1. SrMg$_4$Se$_5$ (space group Imm2): r2SCAN calculated density 3.43 g cm⁻³, E$_{coh}$ 3.67 eV atom⁻¹
2. YAgS$_2$ (space group I4$_1$md): r2SCAN+rVV10 calculated density 5.01 g cm⁻³, formation energy with respect to competing phases 20 meV/atom, E$_{coh}$ 4.97 eV atom⁻¹